alpha-quartz O2Si, substitutional P impurity at the Si site complexed with a substitutional P impurity at the Si site (P_Si–P_Si), charge +1, spin 1/2, about C1 symmetry, nucleus: O with 1 P at 1.56 Å and 1 Si at 1.65 Å, 1.56 Å from the atom with the most spin / HSE (remark: this charge is never the stable one) / ¹⁷O isotropic hyperfine coupling constant -28.6 MHz / ¹⁷O dipolar hyperfine coupling T (A∥ = a_iso + 2T) -7.68 MHz / ¹⁷O quadrupole coupling constant -7.75 MHz / ηQ 0.28 / Voronoi spin population of the atom 0.042 electrons / s-orbital spin population in the atom's PAW sphere 0.003 electrons